When triclinic SnRb4O4 (#2) is calculated with r2SCAN, the oxygen 2p occupation number per atom is 5.2 and the oxygen 2p band centre (filled states only, valence band top at zero) is -0.78 eV.
We ran r2SCAN on BiMgGa2O6 (C2/c) and found that its abs(C_Q) for Mg is 5.92 MHz, its highest Mg NQR frequency is 1.58 MHz, its EFG V_zz (Ga) is -3.68 ×10²¹ V/m², its Ga quadrupolar asymmetry parameter η_Q is 0.87, its abs(C_Q) for Ga is 15.2 MHz and its highest Ga NQR frequency is 8.50 MHz.
When rhombohedral Pu3K3TeS8 (#166) is calculated with r2SCAN+rVV10, the potassium 3p occupation number per atom is 6.0, the potassium 3p band centre (filled states only, valence band top at zero) is -14.18 eV, the plutonium 6d occupation number per atom is 2.0, the plutonium 5f occupation number per atom is 5.3, the plutonium 5f band centre (filled states only, valence band top at zero) is -0.75 eV and the tellurium 5s occupation number per atom is 1.9.
We ran r2SCAN on monoclinic PaBi2LiO6 (#14) and found that its bismuth 6s occupation number per atom is 1.7, its bismuth 6s band centre (filled states only, valence band top at zero) is -7.82 eV, its bismuth 6p occupation number per atom is 1.4, its bismuth 6p band centre (filled states only, valence band top at zero) is -3.20 eV, its protactinium 6d occupation number per atom is 1.6 and its protactinium 6d band centre (filled states only, valence band top at zero) is -3.19 eV.